{"formula": "BeCdSSe", "sg": "P3m1", "case": "-3.6% biaxial strain in the (0001) plane", "xc": "DFT (PBEsol)", "remark": "without LO-TO splitting", "highest Γ-point phonon frequency [cm-1]": 523}
{"formula": "NbMoRhAl", "sg": "P4mm", "xc": "PET-OMat-S (machine-learned potential)", "remark": "without LO-TO splitting", "highest Γ-point phonon frequency [cm-1]": 314}
{"formula": "hcp elemental silver", "sg": "P6_3/mmc", "case": "at 4.5 GPa", "xc": "PBE+rVV10L", "remark": "without LO-TO splitting", "highest Γ-point phonon frequency [cm-1]": 182}
{"formula": "KCuTe", "sg": "P4/nmm", "xc": "PET-OMat-S (machine-learned potential)", "remark": "without LO-TO splitting", "highest Γ-point phonon frequency [cm-1]": 143}
{"formula": "NaScSe2", "sg": "R-3m", "xc": "PET-OMAD-S (machine-learned potential)", "remark": "without LO-TO splitting", "highest Γ-point phonon frequency [cm-1]": 279}
{"formula": "TaRhAl2", "sg": "P4/mmm", "case": "on the lattice of TaRhCo2", "xc": "DFT (PBEsol)", "remark": "without LO-TO splitting", "highest Γ-point phonon frequency [cm-1]": 472}
{"formula": "B2 AuZn", "sg": "Pm-3m", "xc": "DFT (PBEsol)", "remark": "without LO-TO splitting", "highest Γ-point phonon frequency [cm-1]": 144}
{"formula": "V3HfCN3", "sg": "P4mm", "xc": "SevenNet-0 (machine-learned potential)", "remark": "without LO-TO splitting", "highest Γ-point phonon frequency [cm-1]": 557}
{"formula": "HfTaNb2C4", "sg": "I-4m2", "xc": "r2SCAN meta-GGA", "remark": "without LO-TO splitting", "highest Γ-point phonon frequency [cm-1]": 650}
{"formula": "cubic barium tin oxide", "sg": "Pm-3m", "case": "at 10 GPa", "xc": "PET-OMAD-S (machine-learned potential)", "remark": "without LO-TO splitting", "highest Γ-point phonon frequency [cm-1]": 694, "observed": "BaSnO3 (cubic perovskite, Pm-3m): highest zone-centre phonon = 723 cm⁻¹ (single crystal, LO3 mode, flux-grown, far-IR spectroscopy)"}
{"formula": "B2 LuAu", "sg": "Pm-3m", "case": "+3% biaxial strain in the (001) plane, other dimensions held", "xc": "PBE+D3(BJ)", "remark": "without LO-TO splitting", "highest Γ-point phonon frequency [cm-1]": 78}
{"formula": "silver metasilicate", "sg": "Cmcm", "xc": "PET-OMAD-S (machine-learned potential)", "remark": "without LO-TO splitting", "highest Γ-point phonon frequency [cm-1]": 1064}
{"formula": "HfNb2CN2", "sg": "P-3m1", "xc": "DFT (PBEsol)", "remark": "without LO-TO splitting", "highest Γ-point phonon frequency [cm-1]": 656}
{"formula": "Au2CuAl", "sg": "I-4m2", "xc": "r2SCAN meta-GGA", "remark": "without LO-TO splitting", "highest Γ-point phonon frequency [cm-1]": 219}
{"formula": "HfMoN2", "sg": "P-6m2", "xc": "PET-OMAD-S (machine-learned potential)", "remark": "without LO-TO splitting", "highest Γ-point phonon frequency [cm-1]": 575}
{"formula": "ZnCS3", "sg": "R-3c", "xc": "MACE-MPA-0+D3(BJ) (machine-learned potential)", "remark": "without LO-TO splitting", "highest Γ-point phonon frequency [cm-1]": 874}